{"formula": "gaseous BMe2(NSi2H6)", "case": "name: (disilylamino)dimethylborane", "xc": "binary-encounter-Bethe (BEB) theory on G0W0 levels//ωB97X-D3(BJ)", "remark": "not checked against measurements", "total electron-impact ionization cross section Q_ion(100 eV) [Å²]": 18.1, "total electron-impact ionization cross section Q_ion(200 eV) [Å²]": 13.9, "total electron-impact ionization cross section Q_ion(500 eV) [Å²]": 7.92, "total electron-impact ionization cross section Q_ion(1000 eV) [Å²]": 4.74}
{"formula": "gaseous InMe2(CF3)", "case": "name: dimethyl(trifluoromethyl)indium", "xc": "binary-encounter-Bethe (BEB) theory on G0W0 levels//ωB97X-D3(BJ)", "remark": "not checked against measurements", "total electron-impact ionization cross section Q_ion(100 eV) [Å²]": 15.5, "total electron-impact ionization cross section Q_ion(200 eV) [Å²]": 13.3, "total electron-impact ionization cross section Q_ion(500 eV) [Å²]": 8.43, "total electron-impact ionization cross section Q_ion(1000 eV) [Å²]": 5.28}